DFT results

Crystal; Case; Theory; Remark; Lowest-formation-energy charge state with the Fermi level at the valence band edge of amorphous La2O3 [e]; Equilibrium defect charge in the n-type limit, EF = EC of amorphous La2O3 [e]
interstitial O near the a-La2O3/a-SiO2 interface; at a depth of 4.4 Å in amorphous La2O3 from interface 1, first shell of 2 La + 1 Si for defect charge +2 and 2 La + 1 Si for -2; HISS; "one site in one model; shallow levels aren't counted; includes a wider rearrangement of the stack; the defect moves or rebonds away from this site; its depth differs with its charge"; 2; -2